Calculated properties

Q: What does HSE06-D3(BJ)//r²SCAN+rVV10 give for butanethiol adsorbed on bare amorphous HfO2 (1.19 nm² cell) (remark: not checked against measurements; one patch of a glass that a learned potential made)?
A: The molecular E$_{ads}$, negative for exothermic adsorption is -1.81 eV.

Task: estimate the rev-vdW-DF2//r²SCAN+rVV10 result for (cyclopentadienyl)tris(dimethylamido)hafnium adsorbed on a full inhibitor layer of (dimethylamino)trimethylsilane (bound by SiMe3(NMe2) + H* → SiC3H9* + C2H7N; 2.8 per nm²) on amorphous SiO$_2$ with 4.1 OH/nm² (supercell area of 1.45 nm²) (remark: not checked against measurements; one patch of a glass that a learned potential made; the slab has a lower form).
Answer: molecular E$_{ads}$, negative for exothermic adsorption -0.53 eV

Task: estimate the optB88-vdW//r²SCAN+rVV10 result for tricarbonyl(cycloheptatriene)molybdenum adsorbed on a full inhibitor layer of bis(dimethylamino)dimethylsilane (bound by SiMe2(NMe2)2 → SiC6H17N2* + ½ H2; 2.0 per nm²) on bare Mo(110) (1.54 nm² cell) (remark: not checked against measurements; it binds more strongly between the inhibitors).
Answer: molecular E$_{ads}$, negative for exothermic adsorption -0.84 eV

Task: estimate the ωB97M-V//r²SCAN+rVV10 result for acetylacetone (enol) adsorbed on a-Si$_3$N$_4$ with 4.3 NH$_2$/nm² and 4.3 NH/nm² (supercell area of 1.16 nm²) (remark: not checked against measurements; one patch of a glass that a learned potential made; the slab has a lower form).
Answer: molecular E$_{ads}$, negative for exothermic adsorption -0.76 eV

Q: What does rev-vdW-DF2//r²SCAN+rVV10 give for Hf(NO3)4 adsorbed on a full inhibitor layer of butanethiol (bound by BuSH → C4H9* + S* + ½ H2; 2.7 per nm²) on bare W(110) slab (supercell area of 1.48 nm²) (remark: not checked against measurements; its electronic state is in doubt; the adsorbed precursor is ionized, so this holds only at about one per cell)?
A: The molecular E$_{ads}$, negative for exothermic adsorption is -0.90 eV.

Task: estimate the rev-vdW-DF2//r²SCAN+rVV10 result for MoCl5 adsorbed on a full inhibitor layer of trimethoxy(phenyl)silane (bound by SiPh(OMe)3 → SiC8H11O2* + CH3O*; 1.1 per nm²), less one molecule per cell, on bare TiN(100) (1.78 nm² cell) (remark: not checked against measurements).
Answer: molecular E$_{ads}$, negative for exothermic adsorption -6.22 eV

Q: What does rev-vdW-DF2//r²SCAN+rVV10 give for tetrakis(dimethylamido)zirconium adsorbed on a full inhibitor layer of butanethiol (bound by BuSH → C4H9S* + ½ H2; 6.1 per nm²) on bare Cu(111) slab (supercell area of 1.48 nm²) (remark: not checked against measurements)?
A: The molecular E$_{ads}$, negative for exothermic adsorption is -0.43 eV.

Task: estimate the rev-vdW-DF2//r²SCAN+rVV10 result for MoO2Cl2 adsorbed on a full inhibitor layer of butylphosphonic acid (bound by BuPO3H2 + H* → PC4H10O3* + H2; 5.1 per nm²), less one molecule per cell, on H-terminated Si(100)-(2×1), one H per surface dimer atom (supercell area of 1.18 nm²) (remark: not checked against measurements; includes a rearrangement of the surface).
Answer: molecular E$_{ads}$, negative for exothermic adsorption -0.70 eV

Task: estimate the r²SCAN+rVV10 result for MoO2Br2 adsorbed on a full inhibitor layer of bis(dimethylamino)dimethylsilane (bound by SiMe2(NMe2)2 + H* → SiC4H12N* + C2H7N; 1.8 per nm²) on amorphous Al2O3 with 7.2 OH per nm² (1.11 nm² cell) (remark: not checked against measurements; includes a rearrangement of the surface; one patch of a glass that a learned potential made; the slab has a lower form).
Answer: molecular E$_{ads}$, negative for exothermic adsorption -1.31 eV

Q: What does optB88-vdW//r²SCAN+rVV10 give for bis(ethylcyclopentadienyl)ruthenium adsorbed on a full inhibitor layer of trimethylamine (bound by NMe3 → C3H8N* + ½ H2; 3.2 per nm²) on bare Ru(0001) slab (supercell area of 1.57 nm²) (remark: not checked against measurements)?
A: The molecular E$_{ads}$, negative for exothermic adsorption is -0.95 eV.

Task: estimate the ωB97M-V//r²SCAN+rVV10 result for tetrakis(dimethylamido)hafnium adsorbed on a full inhibitor layer of butylphosphonic acid (bound by BuPO3H2 + OH* → PC4H10O3* + H2O; 4.5 per nm²), less one molecule per cell, on hydroxylated monoclinic ZrO$_2$(-111) with 4.5 bridging OH nm⁻² (supercell area of 1.33 nm²) (remark: not checked against measurements; the reference layer relaxed to a lower form).
Answer: molecular E$_{ads}$, negative for exothermic adsorption -0.92 eV

Task: estimate the r²SCAN+rVV10 result for pyridine adsorbed on amorphous TiO$_2$ with 4.1 OH/nm² (supercell area of 1.46 nm²) (remark: not checked against measurements; one patch of a glass that a learned potential made).
Answer: molecular E$_{ads}$, negative for exothermic adsorption -1.39 eV